DFT results

SiF4 adsorbed on θ-TaN(0001), with a full layer of NH in the places of the next N, coverage 1.12 per nm², intact | vdW-DF2 (remark: not checked against measurements; an idealized termination) | adsorption energy (negative if bound) -0.23 eV
Zn(C2H5)2 adsorbed on Mo(110) precovered with 14.3 Zn per nm², 1.12 nm² cell | RPBE//rev-vdW-DF2 (remark: the same calculation in rev-vdW-DF2 missed its lab check on clean surfaces) | adsorption energy (negative if bound) 0.39 eV
SiH4 adsorbate on Si–H-functionalized α-cristobalite SiO2(101) (Si–H: 4.9 nm⁻²), coverage 0.61 × 10¹⁴ cm⁻², molecular state | RPA+rSE@PBEsol//r2SCAN+rVV10 (remark: not checked against measurements) | adsorption energy (negative if bound) -0.17 eV
MoCl5 on 1 ML OH-capped 4H-SiC(0001) (one OH atop each top Si), coverage 1.02 × 10¹⁴ cm⁻², molecular state | HSE06-D3//r2SCAN+rVV10 (remark: not checked against measurements; the gap nearly closes, so it's sensitive to the cell and method; an idealized termination) | adsorption energy (negative if bound) -0.61 eV
Ti(OiPr)4 adsorbed on bare Co(0001), coverage 0.68 × 10¹⁴ cm⁻², molecular state | vdW-DF2 (remark: the same calculation in r2SCAN+rVV10 missed its lab check) | adsorption energy (negative if bound) -1.19 eV
BF3 on fluorinated wurtzite ZnO(10-10), surface F density 11.9 × 10¹⁴ cm⁻², coverage 0.75 × 10¹⁴ cm⁻², molecular state | r2SCAN+rVV10 (remark: not checked against measurements; the surface is metastable, as it has a lower form) | adsorption energy (negative if bound) -1.31 eV
H2O adsorbed on bare Si(111), with adatoms and rest atoms (2×2), coverage 0.65 × 10¹⁴ cm⁻², molecular state | RPA+rSE@PBEsol//r2SCAN+rVV10 (remark: this method missed its lab check) | adsorption energy (negative if bound) -0.35 eV
SiH4 on the AlN(0001) surface with three F atoms per four top-layer Al, coverage 1.00 × 10¹⁴ cm⁻², molecular state | rev-vdW-DF2//r2SCAN+rVV10 (remark: not checked against measurements; the slab has an unscreened polarization field; a bond of the surface opens) | adsorption energy (negative if bound) -0.67 eV
Ti(N(CH3)2)4 adsorbed on Al-terminated γ-TiAl(110) | optB88-vdW//rev-vdW-DF2 (remark: the same calculation in rev-vdW-DF2 missed its lab check) | adsorption energy (negative if bound) -1.74 eV | formation energy (against Ti(s), CH4(g), NH3(g) and H2(g)) 3.72 eV
C2H4 precursor or gas species adsorbed on hydroxylated anatase TiO2(001), terminal OH site density 4.7/nm², coverage 0.78 × 10¹⁴ cm⁻², molecular state | ωB97M-V//r2SCAN+rVV10 (remark: not checked against measurements; the real surface's reconstruction is left out) | adsorption energy (negative if bound) -0.36 eV
HNMe2 adsorbed on a free sheet of graphene, coverage 0.77 × 10¹⁴ cm⁻², molecular state | RPBE-D3//r2SCAN+rVV10 | adsorption energy (negative if bound) -0.28 eV
ClF3 adsorbed on bare monoclinic ZrO2(-111), coverage 0.75 per nm², intact | ωB97M-V//r2SCAN+rVV10 (remark: not checked against measurements; at best metastable, as a reacted form is lower in r2SCAN+rVV10) | adsorption energy (negative if bound) -1.36 eV
adsorbed HBr on the clean (001) surface of C54-TiSi2, coverage 0.64 × 10¹⁴ cm⁻², molecular state | r2SCAN+rVV10 (remark: not checked against measurements; the thin slab distorts; the surface is metastable, as it has a lower form; at best metastable, as a reacted form is lower in r2SCAN+rVV10) | adsorption energy (negative if bound) -0.59 eV
CH3NCH2/β-Mo2N(001) (mixed Mo/N termination) | r2SCAN+rVV10//rev-vdW-DF2 (remark: the same calculation in rev-vdW-DF2 missed its lab check) | adsorption energy (negative if bound) -2.68 eV | formation energy (against CH4(g), NH3(g) and H2(g)) 0.81 eV
Al(N(CH3)2)Cl2 adsorbed on Al-terminated Al3Ti(110) | optB88-vdW//rev-vdW-DF2 (remark: the same calculation in rev-vdW-DF2 missed its lab check) | adsorption energy (negative if bound) -2.48 eV | formation energy (against Al(s), CH4(g), NH3(g), HCl(g) and H2(g)) -3.32 eV
SiH(NMe2)3 adsorbed on β-Si3N4(0001) with 6.0 NH2 and 6.0 NH per nm², coverage 0.67 × 10¹⁴ cm⁻², molecular state | rev-vdW-DF2//r2SCAN+rVV10 (remark: not checked against measurements) | adsorption energy (negative if bound) -0.58 eV
HfCl4(ads) on Si0.5Ge0.5(100)-(2×1)-Cl, with two Cl per dimer, one on each atom, coverage 0.82 × 10¹⁴ cm⁻², molecular state | ωB97M-V//r2SCAN+rVV10 (remark: not checked against measurements; one random arrangement of the alloy) | adsorption energy (negative if bound) -0.40 eV
adsorbed Al(C2H5)Cl2 on Al-terminated Al3Ta(110) | r2SCAN+rVV10//rev-vdW-DF2 (remark: the same calculation in rev-vdW-DF2 missed its lab check) | adsorption energy (negative if bound) -2.20 eV | formation energy (against Al(s), CH4(g), HCl(g) and H2(g)) -2.87 eV
NH2 on monoclinic HfO2(001) after fluorination to 7.6 bridging F per square nanometre, coverage 0.95 × 10¹⁴ cm⁻², molecular state | ωB97M-V//r2SCAN+rVV10 (remark: not checked against measurements; one of several forms of this termination; the surface is metastable, as it has a lower form) | adsorption energy (negative if bound) -1.34 eV
GeCl4 adsorbate on non-crystalline Al2O3 with an areal density of 7.2 OH groups per nm², coverage 0.90 × 10¹⁴ cm⁻², molecular state | ωB97M-V//r2SCAN+rVV10 (remark: not checked against measurements; one small patch, and a learned potential made the glass; the surface is metastable, as it has a lower form; a bond of the surface opens) | adsorption energy (negative if bound) -0.95 eV
AlMe2(OiPr) adsorbed on amorphous InGaZnO4 with 6.9 OH per nm², coverage 0.86 × 10¹⁴ cm⁻², molecular state | r2SCAN+rVV10 (remark: not checked against measurements; one small patch, and a learned potential made the glass; counts from the monomer, though the vapour can be largely dimers; the surface is metastable, as it has a lower form; a bond of the surface opens) | adsorption energy (negative if bound) -2.98 eV
atomic Cl adsorbed on bare Ge(111), with adatoms and rest atoms (2×2), surface concentration 0.60E14 cm-2 | r2SCAN+rVV10 (remark: this method missed its lab check; the gap nearly closes, so it's sensitive to the cell and method) | adsorption energy (negative if bound) -3.39 eV | adsorption energy (against half a free Cl2 molecule) -2.08 eV
Hhfac adsorbed on Ir(211), Hhfac: hexafluoroacetylacetone (enol) | rev-vdW-DF2 (remark: this method missed its lab check) | adsorption energy (negative if bound) -2.42 eV | formation energy (against H2O(g), CH4(g), HF(g) and H2(g)) 7.33 eV
AlMe3 adsorbed on bare NiO(100), coverage 0.73 per nm², intact | rev-vdW-DF2//r2SCAN+rVV10 (remark: not checked against measurements; no Hubbard U; counts from the monomer, though the vapour can be largely dimers) | adsorption energy (negative if bound) -2.00 eV